Calculated properties

- clean GaN(10-10) surface, etch step F2(g) → 2 F (each on 1 Ga) (F2 breaking its F-F bond), 0.99 nm² cell: RPBE//r2SCAN+rVV10 (remark: not checked against measurements) energy change on forming the product from the separated reactants -4.85 eV
- chlorine-terminated silicon (111) surface with one Cl on each topmost atom, one impact of a neutral 25 eV Ar atom, incident along the normal, aimed at a point 0.1 Å from the highest Si atom, on a line that passes 0.10 Å from Cl 2.1 Å above the top and 0.10 Å from Si at the top, slab at 0 K, depths below the host's highest atom, negative above it: r2SCAN molecular dynamics (remark: one trajectory, not a mean) shortest projectile–atom distance in the 1.2 fs snapshot 3.67 Å, shortest projectile–atom distance in the 7.1 fs snapshot 3.02 Å, shortest projectile–atom distance in the 13 fs snapshot 2.38 Å, shortest projectile–atom distance in the 19.3 fs snapshot 1.79 Å, shortest projectile–atom distance in the 24.1 fs snapshot 1.58 Å, shortest projectile–atom distance in the 39.1 fs snapshot 2.37 Å
- SiH3CH3* → SiH2CH3* + H* step on a CoSi(100) slab with Co/Si termination and 0.6 iPr-dad per nm² already adsorbed, 1.56 nm² cell, iPr-dad: 1,4-diisopropyl-1,4-diazabutadiene: RPBE//rev-vdW-DF2 (remark: an adsorbed state may be short-lived; it may split as it lands) activation barrier relative to the adsorbed reactant 0.35 eV
- Si0.5Ge0.5(100)-(2×1) slab whose dimer atoms each carry one H, Cl atom (in Cl3Ti; bonded to Ti; one of 3 alike) of the adsorbed product of the step Si-H* + TiCl4 → Si-TiCl3* + HCl, coverage 0.82 per nm²: PBEsol ΔSCF on r2SCAN+rVV10 geometries (remark: not checked against measurements; one random arrangement of the alloy; the product may have lower forms; less sure, as electrons probably drifted into a level that the hole pulls down) Cl 2p3/2 core-level shift (CLS) from the line of Cl bound to Ti in gas-phase TiCl4 -2.25 eV
- monoclinic HfO2 (P21/c), silver-on-hafnium substitution (Ag(Hf)), charge +2, spin 1/2, about C1 symmetry, nucleus: O with 1 Ag at 2.02 Å and 2 Hf at 2.16 to 2.22 Å, 2.63 Å from the atom with the most spin: HSE06 principal component of A(¹⁷O) with the smallest absolute value 0.24 MHz, ¹⁷O principal hyperfine coupling constant (middle by magnitude) -0.96 MHz, ¹⁷O A-tensor eigenvalue of largest magnitude -21.9 MHz, core-polarisation term of the isotropic ¹⁷O HFCC 6.13 MHz
- Si(001) surface covered with SiO2, Si dangling bond (backed by three Si, a centre of the Pb family) near the interface, 0.9 Å into the Si from interface 1, total charge 0, reaction: Si• + H2 → Si-H + H: r2SCAN + transition-state theory with a kT/h prefactor (remark: one path at one site in one model; the released atom ends up bonded, not free; the products have a lower arrangement; the same calculation in HSE06 missed its lab check) log10(k_rev/s⁻¹) with zero-point energy correction at 125 °C 10.8, log10(k_rev/s⁻¹) with zero-point energy correction at 400 °C 11.9
- Hf segregated to the Σ3(110) twist grain boundary of bcc Mo, one solute atom per 0.84 nm²: RPBE (remark: only its sign in r2SCAN was checked against measurements) free-surface minus interface segregation energy per solute atom (Rice-Wang, negative = embrittling), with the most stable site on either fracture surface -0.69 eV
- cubic diamond (C), hydrogen in an interstitial position paired with germanium at a substitutional site (H(i)–Ge(C)), charge +1, C1 symmetry, local vibrational mode: the 2nd highest of 2: r²SCAN fraction of the mode's kinetic energy localized on the defect's H atom 0.59, fractional contribution to the mode kinetic energy from a C neighbour 1.12 Å away from the H of the defect 0.18, fractional contribution to the mode kinetic energy from a C neighbour 1.15 Å away from the H of the defect 0.18, angle of the mode eigenvector to a ⟨111⟩ axis at the defect's hydrogen atom 17 deg
- 4H-SiC (P63mc), oxygen-on-carbon substitution paired with a nitrogen-on-carbon substitution (O(C)–N(C)), on the hexagonal site of C and the quasi-cubic site of C, net spin 0 μB at charge +1 and 1 μB at charge 0, in a metastable form at charge +1: HSE06 (remark: one charge is never the lowest (negative U); other motions may carry the capture; from an extrapolated curve; such barriers missed their lab check, and real ones can be far lower) Marcus hole-capture barrier, q = 0 1.13 eV
- the reaction CH3NH* → CH3* + NH* on Mo/Si-terminated tetragonal MoSi2(110): harmonic transition-state theory on RPBE//rev-vdW-DF2 200 °C forward rate constant, log10(k/s⁻¹) -3.7, 300 °C forward rate constant, log10(k/s⁻¹) -0.7, 400 °C forward rate constant, log10(k/s⁻¹) 1.4, log₁₀(k_−1/s⁻¹), reverse step, per site with θ = 1 for each reacting adsorbate, T = 300 °C -5.1
- Al3Ti (I4/mmm), antisite disorder, D022 structure, long-range order parameter 0.50, where 1 is ordered and 0 random, begun with parallel moments, atoms at rest, averaged over directions, two spin channels in parallel: LDA + Kubo-Greenwood on PBEsol geometries (remark: not checked against measurements; spin mixing could raise it; a cell changed shape, which a film might not allow; relaxed without spin) residual electrical resistivity 145 micro-ohm cm
- shorted capacitor of wurtzite Al0.67Sc0.33N (0001) on Pt(111) and under Hf-ended HfN(111), 8 cation planes thick, ordered alloy with zigzag chains of the rarer cation, fcc Pt and rock-salt HfN strained to fit the film, abrupt single-domain model, at the bottom electrode: LDA on r2SCAN+rVV10 geometries (remark: the same calculation in r2SCAN+rVV10 missed its lab check; a band edge may be pinned at the Fermi level; includes any change in the interface's bonding) Φn(P away from electrode) − Φn(P toward electrode) -0.55 eV